Relaxed structures from a DFT study of C on S's site next to P on S's site in MoS2 (P63/mmc); 2H polytype, at the measured lattice

They can include metastable forms, forms that only their symmetry keeps from distorting, and reference structures, such as a clean host or a free molecule. Many lattices were held, and may come from another functional. Learned potentials proposed many of the starting structures, and made any amorphous part.

A supercell with the defect (1 C, 40 Mo, 1 P and 78 S atoms, charge -1), relaxed in r2SCAN:
120
Lattice="12.676 0 0 1.5845 -2.7444 -12.324 1.5845 13.7222 0" pbc="T T T"
S 3.124 -1.823 -10.827
P 6.337 -1.826 -10.788
S 9.55 -1.823 -10.827
S 12.675 -1.831 -10.793
S 11.097 0.922 -10.773
S 14.253 0.921 -10.773
S 4.725 0.957 -10.826
S 7.949 0.958 -10.825
S 3.159 3.675 -10.783
S 6.335 3.669 -10.785
S 9.514 3.676 -10.783
S 12.677 3.664 -10.774
S 4.742 6.396 -10.789
S 7.922 6.401 -10.779
S 11.101 6.396 -10.785
S 14.258 6.406 -10.781
S 3.164 9.145 -10.789
S 6.317 9.108 -10.829
S 9.526 9.108 -10.829
S 12.679 9.146 -10.789
Mo 4.676 -0.868 -9.299
Mo 7.997 -0.867 -9.299
Mo 7.921 9.976 -9.301
Mo 4.758 10.067 -9.251
Mo 11.085 10.068 -9.251
Mo 1.57 -0.924 -9.233
Mo 11.105 -0.923 -9.233
Mo 6.336 1.828 -9.249
Mo 12.676 1.836 -9.221
Mo 3.167 1.851 -9.232
Mo 9.507 1.853 -9.232
Mo 4.746 4.578 -9.228
Mo 7.924 4.576 -9.229
Mo 11.094 4.581 -9.22
Mo 14.259 4.582 -9.221
Mo 3.167 7.319 -9.23
Mo 6.319 7.311 -9.237
Mo 9.522 7.312 -9.235
Mo 12.675 7.32 -9.228
Mo 14.259 10.068 -9.234
C 6.337 -1.828 -8.692
S 1.587 0.914 -7.678
S 4.764 0.898 -7.688
S 7.909 0.899 -7.688
S 11.087 0.915 -7.678
S 6.336 3.648 -7.685
S 3.169 3.667 -7.666
S 9.503 3.669 -7.666
S 12.677 3.664 -7.665
S 4.748 6.406 -7.671
S 7.919 6.41 -7.683
S 11.096 6.412 -7.667
S 14.259 6.415 -7.671
S 3.18 9.159 -7.689
S 6.348 9.169 -7.691
S 9.494 9.171 -7.69
S 12.663 9.161 -7.687
S 4.778 11.893 -7.689
S 11.065 11.894 -7.689
S 14.259 11.885 -7.666
S 1.586 -0.915 -4.635
S 4.757 -0.917 -4.636
S 7.918 -0.917 -4.639
S 11.092 -0.915 -4.638
S 3.169 1.828 -4.633
S 6.337 1.827 -4.636
S 9.506 1.828 -4.637
S 12.677 1.828 -4.636
S 1.586 4.572 -4.635
S 4.754 4.571 -4.635
S 7.921 4.572 -4.637
S 11.092 4.573 -4.637
S 3.169 7.317 -4.637
S 6.338 7.317 -4.638
S 9.506 7.317 -4.638
S 12.676 7.318 -4.638
S 4.755 10.064 -4.639
S 7.922 10.067 -4.64
S 11.09 10.063 -4.64
S 14.261 10.062 -4.639
Mo 1.584 0.914 -3.079
Mo 4.754 0.913 -3.08
Mo 7.922 0.913 -3.081
Mo 11.092 0.914 -3.082
Mo 3.169 3.658 -3.079
Mo 6.338 3.657 -3.08
Mo 9.507 3.659 -3.083
Mo 12.676 3.659 -3.082
Mo 1.584 6.404 -3.082
Mo 4.754 6.403 -3.082
Mo 7.922 6.403 -3.083
Mo 11.091 6.403 -3.083
Mo 3.17 9.148 -3.084
Mo 6.339 9.147 -3.085
Mo 9.506 9.148 -3.085
Mo 12.675 9.148 -3.084
Mo 4.755 11.891 -3.082
Mo 7.923 11.891 -3.078
Mo 11.09 11.892 -3.085
Mo 14.26 11.892 -3.083
S 3.17 1.828 -1.522
S 6.338 1.828 -1.524
S 9.508 1.83 -1.528
S 12.674 1.83 -1.526
S 1.582 4.575 -1.526
S 4.754 4.575 -1.526
S 7.924 4.575 -1.527
S 11.091 4.575 -1.527
S 3.169 7.319 -1.528
S 6.338 7.319 -1.528
S 9.507 7.319 -1.529
S 12.675 7.319 -1.528
S 1.584 10.062 -1.529
S 4.754 10.06 -1.529
S 7.923 10.059 -1.528
S 11.091 10.062 -1.529
S 3.168 12.805 -1.527
S 6.337 12.807 -1.523
S 9.509 12.806 -1.527
S 12.675 12.806 -1.528
